C16H14CdN2O6 [C2/c, monoclinic] was studied in r2SCAN+rVV10, where its electron effective mass in a direction tilted 17 degrees from the c axis equals 5.7 m_0, its me* (17° from a*) equals 9.8 m_0 and its conduction-band effective mass along b equals 15 m_0. Within r2SCAN meta-GGA, CrGaSe3 [Pnma, orthorhombic] is found to have a conduction-band effective mass along b of 2.1 m_0, an a-axis electron effective mass of 3.1 m_0 and an electron effective mass along [001] of 7.1 m_0.